Simulation summary

1. Cu (Fm-3m), freestanding 1.07 nm (100) film, thickness: 6 atomic layers, adsorbate: Cl (ordered, top side only), coverage: 7.8 atoms/nm²: PBEsol on rescaled r2SCAN geometries (remark: not checked against measurements) adsorption energy per Cl atom relative to ½ Cl2 (negative = bound, no ZPE) -2.08 eV